Calculated properties

LC-ωPBE-D3(BJ)/SMD//B3LYP-D4 run on breaking of the Ge-O bond in a cluster model of GeO2, Ge(OH)3-OGe(OH)3, on reaction with H3PO4 in the aqueous phase, 2 extra explicit H2O, [etchant] = 1 M, associative pathway (remark: this method missed its lab check) finished: Gibbs energy barrier at 25 °C (largest rise from the reactants or any minimum reached first) = 33.8 kJ/mol, log10 of the Eyring rate per bond in s⁻¹ (25 °C, 1 mol/L of etchant) = 6.9
ωB97M-V/C-PCM//B3LYP-D4 run on aqueous-phase Si–C bond cleavage by H2O in SiF3-CH2Si(OH)3 (SiC or SiCO cluster model), +3 explicit H2O, pure H2O, associative, not the lowest path found (remark: this method missed its lab check) finished: Gibbs energy barrier at 25 °C (largest rise from the reactants or any minimum reached first) = 162.1 kJ/mol
ωB97M-V/C-PCM//B3LYP-D4 run on aqueous cleavage of the Si-H bond of Si-H on the dimer of a nine-atom cage cut from Si(100) and capped with H (a cluster model of silicon) by water (helped by NH3), 3 extra explicit H2O, [etchant] = 1 M, associative pathway (remark: this method missed its lab check) finished: Gibbs energy barrier at 25 °C (largest rise from the reactants or any minimum reached first) = 109.5 kJ/mol, log10 of the Eyring rate per bond in s⁻¹ (25 °C, 1 mol/L of etchant) = -6.4
r2SCAN-D4/SMD//B3LYP-D4 run on the aqueous cleavage of the Ge-Si bond of Ge(OH)2-Si on an edge of a ten-atom cage cut from silicon and capped with H, as on a (100) face, with Si elsewhere (a cluster model of SiGe) by F⁻, 3 further explicit waters, etchant at 1 mol/L, associative path (remark: this method missed its lab check; ωB97M-V's barriers for Ge and SiGe are far above those from measured etch rates) finished: Gibbs energy barrier at 25 °C (largest rise from the reactants or any minimum reached first) = 96.7 kJ/mol, log10 of the Eyring rate per bond in s⁻¹ (25 °C, 1 mol/L of etchant) = -4.2
PBE0-D3(BJ)/SMD//B3LYP-D4 run on H3PO4-promoted hydrolysis of the Si-O linkage of Si(OH)F2-OH in water, 3 extra explicit H2O, [etchant] = 1 M, associative pathway (remark: this method missed its lab check) finished: Gibbs energy barrier at 25 °C (largest rise from the reactants or any minimum reached first) = 37.3 kJ/mol, log10 of the Eyring rate per bond in s⁻¹ (25 °C, 1 mol/L of etchant) = 6.3
r2SCAN-D4/SMD//B3LYP-D4 run on reaction SiF3-OTi(OH)3 + H2O assisted by H3PO4 (aqueous Si–O cleavage, Ti silicate cluster model), 3 extra explicit H2O, [etchant] = 1 M, associative pathway (remark: this method missed its lab check; the metal has fewer neighbors than in many solids, so may react far more easily than its film; the metal may hold too few waters; forms with a further bridge, which can be much lower, were left out) finished: Gibbs energy barrier at 25 °C (largest rise from the reactants or any minimum reached first, even off the path) = 53.5 kJ/mol, log10 of the Eyring rate per bond in s⁻¹ (25 °C, 1 mol/L of etchant) = 3.4
r2SCAN-D4/SMD//B3LYP-D4 run on the aqueous oxidation of the In-As bond of In(OH)2(H2O)-AsH2 (a cluster model of InAs) by H2O2, 1 further explicit water, etchant at 1 mol/L, an alternative to the lowest path found, multistep oxidation (remark: this method missed its lab check; the metal has fewer neighbors than in many solids, so may react far more easily than its film; the metal may hold too few waters; ωB97M-V's barriers on metals are below measured ones) finished: Gibbs energy barrier at 25 °C (largest rise from the reactants or any minimum reached first) = 75.3 kJ/mol
DLPNO-CCSD(T)/CBS//B3LYP-D4 plus ωB97M-V/SMD solvation run on aqueous cleavage of the Si-H bond of Si(OSiH3)(SiH3)2-H (a cluster model of silicon's native oxide) by acid hydrolysis with H3O⁺, explicit solvation by 3 extra waters, 1 molar etchant, direct channel, not via an adduct (remark: this method missed its lab check; a structure keeps a stray imaginary mode; probably too high, as the hydronium must stay beside the bond) finished: Gibbs energy barrier at 25 °C (largest rise from the reactants or any minimum reached first) = 140.6 kJ/mol, log10 of the Eyring rate per bond in s⁻¹ (25 °C, 1 mol/L of etchant) = -11.8
r2SCAN-D4/SMD//B3LYP-D4 run on B–O bond cleavage in B(OH)2-OSi(OH)3 (a borosilicate glass cluster model) by H3PO4 in aqueous solution, no extra explicit waters, [etchant] = 1 mol/L, alternative (non-lowest) associative route (remark: this method missed its lab check) finished: Gibbs energy barrier at 25 °C (largest rise from the reactants or any minimum reached first) = 50.0 kJ/mol
ωB97M-V/SMD//B3LYP-D4 run on aqueous oxidation of the Si-Si bond of SiH2-SiH2 in the ring SiH2(SiH2)4 (a cluster model of amorphous silicon) by peracetic acid, 3 extra explicit H2O, [etchant] = 1 M, one-step oxidation, not the lowest path found (remark: this method missed its lab check) finished: Gibbs energy barrier at 25 °C (largest rise from the reactants or any minimum reached first) = 109.6 kJ/mol
r2SCAN-D4/SMD//B3LYP-D4 run on aqueous cleavage of the Si-O bond of SiF3-OAl(OH)3⁻ (a cluster model of a silicate of Al) by HF with H3O⁺, 3 additional explicit water molecules, 1 M preassociated etchant, associative pathway (remark: this method missed its lab check; the metal has fewer neighbors than in many solids, so may react far more easily than its film; the metal may hold too few waters; forms with a further bridge, which can be much lower, were left out) finished: Gibbs energy barrier at 25 °C (largest rise from the reactants or any minimum reached first) = 41.3 kJ/mol, log10 of the Eyring rate per bond in s⁻¹ (25 °C, 1 mol/L of preassociated etchant) = 5.6
LC-ωPBE-D3(BJ)/SMD//B3LYP-D4 run on reaction Si(OH)3-SiH2F + HF2⁻ (Si-Si cleavage, aqueous, Si cluster model), 3 extra explicit H2O, [etchant] = 1 M, associative pathway (remark: this method missed its lab check) finished: Gibbs energy barrier at 25 °C (largest rise from the reactants or any minimum reached first) = 80.0 kJ/mol, log10 of the Eyring rate per bond in s⁻¹ (25 °C, 1 mol/L of etchant) = -1.2
LC-ωPBE-D3(BJ)/SMD//B3LYP-D4 run on Si–N bond cleavage in Si(OH)F2-NHSiH3 (a silicon nitride cluster model) by HF2⁻ with NH4⁺ in aqueous solution, 3 additional explicit water molecules, 1 M preassociated etchant, associative pathway (remark: this method missed its lab check; ωB97M-V's Si-N barriers are far below those from measured etch rates) finished: Gibbs energy barrier at 25 °C (largest rise from the reactants or any minimum reached first) = 33.9 kJ/mol, log10 of the Eyring rate per bond in s⁻¹ (25 °C, 1 mol/L of preassociated etchant) = 6.8
PBE0-D3(BJ)/SMD//B3LYP-D4 run on aqueous cleavage of the Si-H bond of Si(CH3)3-H (a cluster model of hydrogen-rich SiC or SiCO) by water, model with 3 extra explicit waters, reacting directly in pure water without forming an adduct (remark: this method missed its lab check) finished: Gibbs energy barrier at 25 °C (largest rise from the reactants or any minimum reached first) = 160.5 kJ/mol, log10 of the Eyring rate per bond in s⁻¹ (25 °C, in pure water) = -15.3
r2SCAN-D4/SMD//B3LYP-D4 run on the aqueous cleavage of the Zr-O bond of Zr(OH)F2-OZr(OH)3 (a cluster model of ZrO2) by HCl, 3 further explicit waters, etchant at 1 mol/L, its parts already together, a path on which the metal first binds the new group (remark: this method missed its lab check; the metal has fewer neighbors than in many solids, so may react far more easily than its film; the metal may hold too few waters; ωB97M-V's barriers on metals are below measured ones; forms with a further bridge, which can be much lower, were left out) finished: Gibbs energy barrier at 25 °C (largest rise from the reactants or any minimum reached first) = 48.1 kJ/mol, log10 of the Eyring rate per bond in s⁻¹ (25 °C, 1 mol/L of preassociated etchant) = 4.4
PBE0-D3(BJ)/SMD//B3LYP-D4 run on HF2⁻ attack on cluster-modeled low-k organosilicate (Si(CH3)F2-OSiH3) in water with Si-O bond rupture, 3 additional explicit water molecules, 1 M etchant, associative pathway, not the lowest path found (remark: this method missed its lab check; the vibrations don't confirm a saddle) finished: Gibbs energy barrier at 25 °C (largest rise from the reactants or any minimum reached first) = 58.4 kJ/mol